DFT results

formula	space group	system	method	remark	result
4H-SiC	P63mc	Ti on Si's site, 4H polytype, quasi-cubic (k) Si site, neutral, 1e20 defects/cm³	HSE06 (partly with r2SCAN force constants) + T-matrix and Boltzmann transport	the same calculation in r2SCAN missed its lab check; from a small supercell, whose images affect the defect strongly	mean phonon-defect scattering rate at 2 THz (force-constant perturbation only) 0.17 ns⁻¹; mean phonon-defect scattering rate at 3 THz (force-constant perturbation only) 0.85 ns⁻¹; mean phonon-defect scattering rate at 4 THz (force-constant perturbation only) 2.9 ns⁻¹; mean phonon-defect scattering rate at 6 THz (force-constant perturbation only) 24 ns⁻¹; mean phonon-defect scattering rate at 8 THz (force-constant perturbation only) 100 ns⁻¹; mean phonon-defect scattering rate at 12 THz (force-constant perturbation only) 29 ns⁻¹
GaAs (gallium arsenide)	-	bismuth dopant on a gallium site (Bi_Ga), neutral, defect concentration 1 × 10²⁰ cm⁻³	HSE06 (partly with r2SCAN force constants) + T-matrix and Boltzmann transport	the same calculation in r2SCAN missed its lab check; from a small supercell, whose images affect the defect strongly	mean phonon-defect scattering rate at 0.5 THz (force-constant perturbation only) 0.19 ns⁻¹; mean phonon-defect scattering rate at 1 THz (force-constant perturbation only) 5.2 ns⁻¹; mean phonon-defect scattering rate at 1.5 THz (force-constant perturbation only) 180 ns⁻¹; mean phonon-defect scattering rate at 2 THz (force-constant perturbation only) 89 ns⁻¹; mean phonon-defect scattering rate at 3 THz (force-constant perturbation only) 46 ns⁻¹; mean phonon-defect scattering rate at 4 THz (force-constant perturbation only) 4.7 ns⁻¹
C (carbon)	No. 227	platinum at a substitutional site (Pt_C), q = -1, S = 3/2, without phonon–carrier scattering, n_def = 1×10²⁰ cm⁻³	HSE06 (partly with r2SCAN force constants) + T-matrix and Boltzmann transport	the same calculation in r2SCAN missed its lab check on dopants that give free carriers; leaves out scattering by the defect's spin or reorientation; from a small supercell, whose images affect the defect strongly	mean phonon-defect scattering rate at 4 THz (force-constant perturbation only) 0.20 ns⁻¹; mean phonon-defect scattering rate at 6 THz (force-constant perturbation only) 1.0 ns⁻¹; mean phonon-defect scattering rate at 8 THz (force-constant perturbation only) 3.7 ns⁻¹; mean phonon-defect scattering rate at 12 THz (force-constant perturbation only) 40 ns⁻¹; mean phonon-defect scattering rate at 16 THz (force-constant perturbation only) 190 ns⁻¹; mean phonon-defect scattering rate at 24 THz (force-constant perturbation only) 110 ns⁻¹
cubic boron arsenide	-	nickel dopant on a boron site (Ni_B), q = -1, S = 2/2, without phonon–carrier scattering, n_def = 1×10²⁰ cm⁻³	HSE06 (partly with r2SCAN force constants) + T-matrix and Boltzmann transport	the same calculation in r2SCAN missed its lab check on dopants that give free carriers; leaves out scattering by the defect's spin or reorientation; from a small supercell, whose images affect the defect strongly; rough, as an atom is too loosely held to be harmonic	mean phonon-defect scattering rate at 1.5 THz (force-constant perturbation only) 38 ns⁻¹; mean phonon-defect scattering rate at 2 THz (force-constant perturbation only) 33 ns⁻¹; mean phonon-defect scattering rate at 3 THz (force-constant perturbation only) 30 ns⁻¹; mean phonon-defect scattering rate at 4 THz (force-constant perturbation only) 58 ns⁻¹; mean phonon-defect scattering rate at 6 THz (force-constant perturbation only) 73 ns⁻¹; mean phonon-defect scattering rate at 8 THz (force-constant perturbation only) 65 ns⁻¹
wurtzite AlN	P63mc	Pt on Al's site, neutral, 3 unpaired electrons, 1e20 defects/cm³	PBEsol (partly with r2SCAN force constants) + T-matrix and Boltzmann transport	the same calculation in r2SCAN missed its lab check; leaves out scattering by the defect's spin or reorientation	mean phonon-defect scattering rate at 2 THz (force-constant perturbation only) 0.54 ns⁻¹; mean phonon-defect scattering rate at 3 THz (force-constant perturbation only) 4.4 ns⁻¹; mean phonon-defect scattering rate at 4 THz (force-constant perturbation only) 57 ns⁻¹; mean phonon-defect scattering rate at 6 THz (force-constant perturbation only) 93 ns⁻¹; mean phonon-defect scattering rate at 8 THz (force-constant perturbation only) 96 ns⁻¹; mean phonon-defect scattering rate at 12 THz (force-constant perturbation only) 78 ns⁻¹